Within r²SCAN, a nanosheet of CrBr3 (remark: doubtful: it includes the strain energy of another functional's geometry) is found to have a formation energy of -1.21 eV atom⁻¹.
The (11-20) surface of wurtzite GaSb (P63mc) (12.9 Å film) was studied in GGA-PBE (remark: doubtful: it includes the strain energy of another functional's geometry), where its surface energy σ equals 0.41 J/m2.
The (11-20) face of Li2ClI (R-3m) (4.0 Å thick film) was studied in GGA-PBE, where its ionization potential equals 6.46 eV.
A N_O center (next to 4 Ge) in SnGeO2 (P4/nmm) (1 out of 16) was studied in r²SCAN, where its computed largest energy gap near the Fermi level equals 1.063 eV and its computed energy of the lowest unoccupied state relative to the highest occupied state equals 0.000 eV.
The (100) face of ZrAgZnC2 (I-4m2) (4.1 Å thick film) was studied in PET-OMAD-S (machine-learned potential), where its surface energy σ equals 1.00 J/m2.
Within HSE06@PBE, the (110) face of NaGe2N3 (Cmc2_1) (10.1 Å thick film) is found to have an ionization potential of 5.57 eV.
A neutral V_Ta center in TaRe (Cmmm) (rhenium-rich, 32 atoms/cell) was studied in PET-OMAD-S (machine-learned potential), where its formation energy E_f equals 2.85 eV.
P substituting for S (site 2 of 2) in Sn5S4Se6 (P-3m1) (25% P) was studied in PBEsol+D3, where its computed energy of the lowest unoccupied state relative to the highest occupied state equals 0.000 eV.